- regular In-O bond in the near-interface region of Al2O3 on the cation-terminated (001) surface of In0.5Ga0.5As, 0.5 Å into the amorphous Al2O3 from interface 1, the upper cation-terminated (001) face of In0.5Ga0.5As against Al2O3, total charge 0, reaction: among the atoms of In-O + H2, a step that breaks As-In, As-In, Ga-O, In-O and H-H and forms In-O, In-O, Ga-H and O-H: hybrid DFT (HSE06) (remark: one path at one site in one model; a more direct path may be much lower; not checked against measurements) E_TS relative to neutral site + H2(g) 1.13 eV
- O vacancy near the interfaces of HfO2 over SiO2 on Si(110), 0.4 Å into the amorphous SiO2 from interface 3, the second interface of SiO2 with HfO2, total charge 0, reaction: Si-Si + H2 → Si-H + H-Si: hybrid DFT (HSE06) (remark: one path at one site in one model; not checked against measurements) E_TS relative to neutral site + H2(g) 2.68 eV, E_FS − E(site⁰) − E(H2, gas) 0.14 eV